Calculated properties

Compound; Space group; System; Theory; Remark; Result
amorphous indium gallium zinc oxide with an atomic ratio of In:Ga:Zn = 1:1:2; -; "In atom (neighbours O at 2.03, 2.05, 2.05 and 2.09 Å; nearest metal In at 3.27 Å; 2.46 Å from the defect) at an O vacancy (charge +2; the missing O was bonded to 2 In and 1 Ga; nearest metals In at 2.2 Å, Ga at 2.5 Å, In at 2.5 Å, Zn at 3.4 Å and In at 3.9 Å)"; r2SCAN ΔSCF; "not checked against measurements; a learned potential made the glass; includes a lasting rearrangement of the glass; without the cell's charged background, about 0.2 eV higher per unit of positive charge"; core-level In 3d binding-energy shift (relative to its element's mean in the defect-free film) -0.23 eV
monoclinic zirconia; P21/c; point defect N(O), charge +2, spin 1/2, on the O site with 3 Zr at a mean 2.09 Å, about C1 symmetry, nucleus: Zr with 7 O at 2.03 to 2.29 Å, 3.12 Å from the atom with the most spin; r2SCAN on HSE06 geometries; "the isotropic part lacks core polarization; in a test radical the isotropic part was over 25% off the all-electron value"; axial ⁹¹Zr hyperfine coupling b (A∥ = a + 2b) -2.98 MHz
Cl on O's site in amorphous In-Ga oxide (In:Ga = 1:5); -; at an O site originally bonded to Ga at 1.87 Å, Ga at 1.91 Å, Ga at 1.92 Å; DD-PBE0; "a learned potential made the glass; not checked against measurements; one site in one model"; "reaction energy of filling the O vacancy (negative if favourable) (from ½Cl2, charge 0 when empty and +1 when filled, Fermi level at the conduction band minimum) -1.08 eV; reaction energy of filling the O vacancy (negative if favourable) (from ½Cl2, charge +2 when empty and +1 when filled, Fermi level at the conduction band minimum) -1.71 eV"
C14 Laves phase CsNa2; P63/mmc; r2SCAN structure; PBEsol + Boltzmann transport with a constant mean free path; not checked against measurements; "transverse orbital magnetoresistance Δρ/ρ (averaged over three axes, with field times mean free path at 100 T nm) 3.2 %; transverse orbital magnetoresistance Δρ/ρ (averaged over three axes, with field times mean free path at 1000 T nm) 75 %; longitudinal orbital magnetoresistance Δρ/ρ (averaged over three axes, with field times mean free path at 100 T nm) 0.99 %; longitudinal orbital magnetoresistance Δρ/ρ (averaged over three axes, with field times mean free path at 1000 T nm) 12 %"
the gas-phase reaction Hf(NMe2)(OMe)3 → Hf(NMe2)(OMe)2 + OMe; -; -; a collision-limit estimate on PBE0-D3(BJ); not checked against measurements; "log10 of an upper bound on the high-pressure rate constant in s⁻¹ (200 °C) -32.4; log10 of an upper bound on the high-pressure rate constant in s⁻¹ (300 °C) -23.5; log10 of an upper bound on the high-pressure rate constant in s⁻¹ (400 °C) -17.2"
amorphous HfO2 with 6.7 OH per nm²; -; "reaction [CH3S]* + HfCp(NMe2)3 → NMe2* + [CH3S]Hf(C5H5)(NMe2)2 (HfCp(NMe2)3 = (cyclopentadienyl)tris(dimethylamido)hafnium) at a full inhibitor layer of methanethiol (bound by MeSH + OH* → CH3S* + H2O; 3.3 per nm²), 1.19 nm² cell"; ωB97M-V//r2SCAN+rVV10; "not checked against measurements; one patch of a glass that a learned potential made"; "reaction energy (from the separated reactants to the adsorbed products) -1.13 eV; reaction energy (from the separated reactants to the separated products) -0.11 eV"
gaseous BBr3(NCMe); -; name: (acetonitrile)tribromoboron; PBE0-D3(BJ)//ωB97X-D3(BJ); not checked against measurements; "vertical ionization energy 8.85 eV; adiabatic ionization energy 8.63 eV; vertical electron affinity 0.20 eV; adiabatic electron affinity 1.56 eV; anion vertical detachment energy 3.28 eV"
zinc-blende GaAs; F-43m; interstitial Al, charge +3, no free-carrier scattering, 1e20 defects/cm³; PBEsol (partly with r2SCAN force constants) + T-matrix and Boltzmann transport; "the same calculation in r2SCAN missed its lab check on dopants that give free carriers; the defect's scattering is probably a little low"; lattice thermal conductivity at 300 K (with only the defect's force-constant change, as if it had no mass) 22.9 W/(m K)
nickel monoaluminide; Pm-3m; freestanding (100) thin film (t = 1.29 nm), atomic layers: 9, termination: Al on both faces; r2SCAN; -; density of states at the Fermi level 0.413 states/(eV atom)
free pair of neutral iron atoms; -; lowest state identified, spin-unrestricted SCF; scalar-relativistic r2SCAN; -; "net number of unpaired spins (0.6 Å apart) 4; net number of unpaired spins (0.7 Å apart) 4; net number of unpaired spins (0.8 Å apart) 4; net number of unpaired spins (0.9 Å apart) 2; net number of unpaired spins (1 Å apart) 2; net number of unpaired spins (1.1 Å apart) 2"
hydroxylated wz-ZnO(0001) (5.6 μ-OH nm⁻²); -; "surface O atom (bonded to H and Zn, and to Mo of the adsorbate; 0.7 Å above the adsorbate-free surface's top heavy atom) beside the adsorbed product of the step O-H* + MoO2Cl2 → O-MoO2Cl* + HCl, coverage 0.92 × 10¹⁴ cm⁻²"; r2SCAN+rVV10; "the slab has an unscreened polarization field; the product may have lower forms"; "bond length O-H 0.97 Å; bond length O-Zn 2.07 Å; bond length O-Mo (to the adsorbate) 2.04 Å"
Al at the Σ9 (114)[1-10] symmetric tilt grain boundary in bcc Mo; -; on Mo sites, solute coverage 1.19 atoms/nm²; r2SCAN + Landauer transport; "this method missed its lab check on pure metals' clean boundaries; may not be converged"; "specific resistance added to the clean boundary's -0.021 fΩ m²; specific resistance 0.870 fΩ m²; mean electron reflection probability 51.7 %; Landauer conductance per area 0.5942 ×10¹⁵ S/m²"
wurtzite AlN; P63mc; Sr on Al's site, in its lowest form at each charge; HSE06; not checked against measurements; "lowest principal value of the elastic dipole (positive if it expands the crystal) (charge +1, Fermi level at the valence band top) 18.3 eV; middle principal value of the elastic dipole (positive if it expands the crystal) (charge +1, Fermi level at the valence band top) 19.1 eV; highest principal value of the elastic dipole (positive if it expands the crystal) (charge +1, Fermi level at the valence band top) 26.2 eV"
gaseous La(SiH3)Cl2; -; name: dichloro(silyl)lanthanum; ωB97X-D3(BJ); -; "La-Si distance 2.995 Å; La-Cl distance (center to ligand) 2.580 Å; Cl-La-Cl angle 118 degrees; Cl-La-Si angle 111 degrees"
LiF (100); -; reaction Li* + pyridine(g) → Li(py)* (py = pyridine) at a top Li atom (originally bonded to 5 F), in-plane supercell area: 1.18 nm2; r2SCAN+rVV10; not checked against measurements; reaction energy of the ligand's uptake -0.51 eV
gas-phase reaction WCl5(OEt) → WCl5 + OEt; -; -; ωB97M-V//PBE0-D3(BJ); "not checked against measurements; unsure, as CCSD(T) disagrees; spin-orbit coupling is treated only roughly"; "bond dissociation enthalpy at 298 K 247.3 kJ/mol; Gibbs energy of reaction at 298 K and 1 bar 190 kJ/mol; Gibbs energy of reaction at 500 K and 1 bar 150 kJ/mol; Gibbs energy of reaction at 700 K and 1 bar 110 kJ/mol"